Computed values

Q: What does r²SCAN+rVV10 give for orthorhombic C₇H₈Br₂Pd (Pnma, #62)?
A: The formation energy from the elements is -0.03 eV atom⁻¹.

Task: estimate the r²SCAN+U result for MgV4O4(PO4)4 (P-1).
Answer: formation energy from the elements -2.46 eV atom⁻¹

Task: estimate the r2SCAN result for PdPtZn (Pm).
Answer: formation energy from the elements -0.46 eV atom⁻¹

Q: What does r²SCAN+rVV10 give for orthorhombic Rb₂NaInAs₂ (Ibam, #72)?
A: The formation energy from the elements is -0.66 eV atom⁻¹.

Q: What does r2SCAN give for monoclinic LaScW₂C₃ (Cm, #8)?
A: The formation energy from the elements is -0.28 eV atom⁻¹.

Q: What does r2SCAN give for tetragonal TiRhZn (P4mm, #99)?
A: The formation energy from the elements is -0.58 eV atom⁻¹.

Q: What does r2SCAN give for trigonal RbTlOsF₆ (P312, #149)?
A: The formation energy from the elements is -2.19 eV atom⁻¹.

Q: What does r2SCAN give for tetragonal Au₄Zn₃Al (I4/mmm, #139)?
A: The formation energy from the elements is -0.25 eV atom⁻¹.

Q: What does r2SCAN give for HfNi14Ga (P4/mmm)?
A: The formation energy from the elements is -0.13 eV atom⁻¹.

Task: estimate the r²SCAN+rVV10 result for monoclinic BaYNiTe₃ (C2/m, #12).
Answer: formation energy from the elements -1.39 eV atom⁻¹

Task: estimate the r2SCAN result for cubic Ti₃CuAl₂C (Fd-3m, #227).
Answer: formation energy from the elements -0.64 eV atom⁻¹

Task: estimate the r²SCAN+rVV10 result for triclinic C₁₉H₂₀Ru (P-1, #2).
Answer: formation energy from the elements 0.00 eV atom⁻¹

Task: estimate the r²SCAN+rVV10 result for cubic Fr₂ZrI₆ (Fm-3m, #225).
Answer: formation energy from the elements -1.46 eV atom⁻¹

Q: What does r2SCAN give for tetragonal CaLaCo₄As₄ (P4/mmm, #123)?
A: The formation energy from the elements is -0.68 eV atom⁻¹.

Q: What does r²SCAN+U give for monoclinic Na₂HgNiF₆ (P2₁/c, #14)?
A: The formation energy from the elements is -2.36 eV atom⁻¹.

Task: estimate the r2SCAN result for rhombohedral Ca₂Au₉Bi (R-3m, #166).
Answer: formation energy from the elements -0.38 eV atom⁻¹